DFT results

Calculations on substitutional Na on the Nb site in cubic Nb3Sn (substitution level 1/24) with HSE06 yield a substitution energy of 1.94 eV. Calculations on substitutional Cd on the Cu site in Al2CuO4 (I41/amd, no. 141) (substitution level 1/4) with SCAN+rVV10 (remark: doubtful: it includes the strain energy of another functional's geometry) yield a substitution energy of -1.34 eV. Calculations on substitutional Ru on the Fe site (next to 4 B, 5 Co, 3 Fe and 3 Ni) in B4Co4Fe3Ni (Cm, no. 8) (substitution level 1/9) with HSE06 (remark: doubtful: the cell isn't fully relaxed) yield a substitution energy of 0.21 eV. Calculations on Cu substituting for Au in WPt6Au (P4/mmm) (1 in 4) with r2SCAN yield a substitution energy of -0.45 eV. Calculations on substitutional Li on the Pd site in Au3Pd (P63/mmc, no. 194) (substitution level 1/6) with r2SCAN (remark: doubtful) yield a substitution energy of -1.20 eV. With PBEsol, we obtain for substitutional Li on the Ag site (13-fold site) in Ag2Al4Cu3Ti (Cm, no. 8) (substitution level 1/6) a substitution energy of -0.22 eV. Calculations on substitutional S on the Te site (site 1 of 2) in Se4Ta2Te2W (P3m1, no. 156) (substitution level 1/8) with MS-PBEl (remark: doubtful: it includes the strain energy of another functional's geometry) yield a substitution energy of -0.85 eV. With HSE06+D3(BJ), we obtain for substitutional Bi on the Te site (site 1 of 2) in Pt5S2Se6Te2 (P1, no. 1) (substitution level 1/4) a substitution energy of 0.18 eV. Calculations on Sc substituting for Y (next to 6 Te) in Y5PtTe4 (Fmmm) (1 in 15) with r2SCAN yield a substitution energy of 0.60 eV. With PBEsol, we obtain for substitutional Si on the Ge site in GeO4Zn2 (I41/amd, no. 141) (substitution level 1/4) a substitution energy of -2.93 eV. With r²SCAN+D3(BJ)-ATM, we obtain for substitutional Cd on the Bi site (next to 3 Bi) in sulphotsumoite (Bi3STe2) (substitution level 1/18) (remark: doubtful: it includes the strain energy of another functional's geometry) a substitution energy of 0.98 eV. With r²SCAN+D3(BJ), we obtain for substitutional Si on the P site (site 4 of 4) in Al3As2In3P4 (P3m1, no. 156) (substitution level 1/12) (remark: doubtful: it includes the strain energy of another functional's geometry) a substitution energy of 2.22 eV.